Simulation summary

formula; space group; system; functional; result
trigonal MnInAsO₆; P312; temperature: 300; Boltzmann equation in r²SCAN+U; "mean width of the phonons, as a share of their frequency, at 300 K by the Boltzmann equation in r2SCAN+U 0.74 %; share of the lattice thermal conductivity that is tunnelling between modes at 300 K by the Boltzmann equation in r2SCAN+U 0.97 %"
monoclinic K₃MoO₄; P2₁/c; temperature: 300; Boltzmann equation in r²SCAN+U; "mean width of the phonons, as a share of their frequency, at 300 K by the Boltzmann equation in r2SCAN+U 7.20 %; share of the lattice thermal conductivity that is tunnelling between modes at 300 K by the Boltzmann equation in r2SCAN+U 50.53 %"
delafossite CuFeO₂; -; temperature: 300; Boltzmann equation in r²SCAN+U; "mean width of the phonons, as a share of their frequency, at 300 K by the Boltzmann equation in r2SCAN+U 2.03 %; share of the lattice thermal conductivity that is tunnelling between modes at 300 K by the Boltzmann equation in r2SCAN+U 0.68 %"
tetragonal Cs₂NiO₂; I4/mmm; temperature: 300; Boltzmann equation in r²SCAN+U; mean width of the phonons, as a share of their frequency, at 300 K by the Boltzmann equation in r2SCAN+U 11.42 %